Simulation summary

Within PBEsol, Ti16Ge5N12 [P-6m2] is found to have a formation energy of -1.58 eV/atom.